Calculated properties

| compound | symmetry | system | functional | remark | result |
|---|---|---|---|---|---|
| Cd4TeS2Se | Cm | - | r²SCANh | doubtful: it includes the strain energy of another functional's geometry | energy relative to the composition-weighted average of Cd4S3Se and Cd4Te3Se in their Cm forms 22.44 meV/atom |
| Mg2MoPd9 | P4/mmm | neutral Pd vacancy (site 3 of 4), 48-atom cell | DFT-PBEsol | - | N(E) within ~0.4 eV of EF 0.765 states/eV per atom |
| Ti3Ag2 | I4/mmm | Zn substituting for Ag, 1 in 18 | DFT (r2SCAN) | doubtful: the cells may differ in a second way, such as a distortion that only some of them made, so their differences needn't come from the stated change | N(E) within ~0.4 eV of EF 0.998 states/eV per atom |
| CuCoCr4S8 | F-43m | neutral H interstitial, 28-atom supercell | DFT-PBEsol | doubtful | N(E) within ~0.4 eV of EF 0.391 states/eV per atom; spin polarization near EF 64.00 %; total magnetic moment per cell 17.17 μ_B; largest on-site spin moment 2.470 μ_B |